AuNiS2 (space group C2/c, monoclinic) by DFT-PBEsol -> mean atomic volume 17 Å^3/atom
ordered Ga0.75Al0.25Sb0.25As0.75 (space group P3m1, trigonal) by PET-OMat-S (machine-learned potential) -> mean atomic volume 25 Å^3/atom
Mg3Zn3S2Se4 (space group P3m1), at 2 GPa by DFT-HSE06 -> average electron effective mass 0.19 m0
ordered Mg0.5Zn0.5MoN2 (space group P-3m1, trigonal) by PET-OMat-S (machine-learned potential) -> formation energy from the elements -0.6 eV/atom
Ag2Sn (space group Cmcm, orthorhombic) by DFT (LDA) -> mean atomic volume 19 Å^3/atom
LaGaN2 (space group P3121), -3.6% uniaxial strain along [0001] by MACE-MPA-0 (machine-learned potential) -> total energy per atom referenced to zero strain 8.548 meV atom⁻¹, tension-positive uniaxial stress -4.947 GPa
Au3Pd (space group I4/mmm, tetragonal) by DFT-r2SCAN -> density of states N(E) averaged over approximately EF ± 0.2 eV 0.299 states/eV per atom, average Fermi velocity 9.883 10⁵ m/s, modulus of rigidity (Hill average) 26.55 GPa, VRH Young's modulus 75.50 GPa, C11 186.4 GPa, C12 134.9 GPa
LaYO3 (lanthanum yttrium oxide) (space group R-3, rhombohedral), +0.75% biaxial strain parallel to (11-20) by DFT-HSE06 (remark: doubtful) -> directionally averaged hole effective mass (harmonic mean) 1.425 m0
NiAs-type titanium monotelluride, at 4.5 GPa by optB86b-vdW -> density of states N(E) averaged over approximately EF ± 0.2 eV 0.612 states/eV per atom, average Fermi velocity 2.119 10⁵ m/s
Na2SiMoN4 (space group I-4) by HISS (remark: doubtful) -> directionally averaged hole effective mass (harmonic mean) 1.958 m0
LaCuGe (space group P-6m2, hexagonal) by PBEsol+SOC -> mean atomic volume 21 Å^3/atom
Ti5Ir (space group Cmmm, orthorhombic) by DFT-PBEsol (remark: without LO-TO splitting) -> top zone-centre optical mode 269 1/cm
RuS2 (ruthenium disulfide) (space group P42/mnm, tetragonal) by DFT-HSE06 -> calculated band gap 0.0 eV [measured: RuS2 (Pa-3): band gap 1.4 eV]
Sc2C (discandium carbide) (space group P-3m1, trigonal), at 8 GPa by DFT-PBEsol -> calculated band gap 0.0 eV
Sr2AuSn (space group Amm2, orthorhombic) by DFT-PBEsol -> density of states N(E) averaged over approximately EF ± 0.2 eV 0.798 states/eV per atom, average Fermi velocity 3.307 10⁵ m/s, modulus of rigidity (Hill average) 14.29 GPa, VRH Young's modulus 37.97 GPa, ν_VRH 0.329, longitudinal sound velocity vl (polycrystalline) 2.946 km/s
ordered Mg0.6Hg0.4Se0.2Te0.8 (space group R3m, rhombohedral), -2% biaxial strain parallel to (0001) by DFT-r2SCAN -> average electron effective mass 0.10 m0